Computed values

When interstitial C at the Σ5 (310)[001] symmetric tilt grain boundary in bcc Mo (carbon at an areal density of one atom per 0.31 nm² of interface, tensile loading normal to the interface at 0 K, transverse lattice held constant, 52-site bicrystal with a minimum width of 5.2 Å and interfaces 13 Å apart, strain based on the impurity-free bicrystal's length) is calculated with r²SCAN, the d(Mo–Mo) of the most-stretched pair at ε = 0% is 2.79 angstrom and the largest inscribed sphere radius at 0% strain, with atoms treated as points is 2.3 angstrom.